Computed values

| crystal | space group | system | functional | result |
|---|---|---|---|---|
| Ti2Si2N4SO | Cm, #8 | -1% biaxial strain in the (001) plane | MACE-MPA-0+D3(BJ) (machine-learned potential) | atomic volume 12.8 Å³ per atom |
| TaSbS5 | Pm | - | PBE | atomic volume 36.5 Å³ per atom |
| GeSi2 | I-4m2 | +0.5% biaxial strain in the (001) plane | PBEsol | unit-cell edge length a 3.923 Å; unit cell dimension c 16.47 Å; mass per unit volume 3.376 g/cm³; nearest-neighbor distance averaged over all atoms 2.387 Å; shortest Si–neighbor distance in the first coordination shell 2.371 Å; maximum distance from Si to its first-shell neighbors 2.407 Å |
| Mn2FeCo9 | P4/mmm, #123 | - | SevenNet-0 (machine-learned potential) | formation enthalpy 0.00 eV per atom |